DFT results

triclinic C18H10Cl2O2S2 [P-1] by rVV10 → E_f -0.2 eV/atom